- reaction Ru(C2H5)Cp(CO)2* + H* → RuCp(CO)2* + C2H6* on Ru(0001) precovered with 10.1 H per nm², A = 1.59 nm²: harmonic transition-state theory on r2SCAN+rVV10//rev-vdW-DF2 (remark: the same calculation in rev-vdW-DF2 missed its lab check on clean surfaces' barriers; the barrier may be too high, as the path starts above the reactants' lowest state; the search may have missed a lower arrangement of the layer; may be too fast, as any rise to the separated fragments isn't counted) log10 of the forward rate constant in site⁻¹ s⁻¹ at 200 °C and unit coverages 0.6, log10 of the forward rate constant in site⁻¹ s⁻¹ at 300 °C and unit coverages 2.8, log10 of the forward rate constant in site⁻¹ s⁻¹ at 400 °C and unit coverages 4.4
- CH2NH* → CHNH* + H* on Mo(111): harmonic transition-state theory on rev-vdW-DF2 (remark: this method missed its lab check on barriers) decadic logarithm of the forward rate coefficient in s⁻¹ at 200 °C 8.5, decadic logarithm of the forward rate coefficient in s⁻¹ at 300 °C 9.3, decadic logarithm of the forward rate coefficient in s⁻¹ at 400 °C 9.9, 300 °C reverse rate constant per site at unit coverages, log10(k/s⁻¹) 6.9, log₁₀ of the surface reaction probability per collision from the gas phase at 300 °C 0.0